First-principles data

Crystal; Method; Shortest bond from adsorbate C to surface Ru [Å]; Longest C-C bond length within the adsorbate [Å]
cyclo-[C(C(CH)(CH3))CHCHC(CH2)CHCH] on Ru(10-11); rev-vdW-DF2; 2.04; 1.52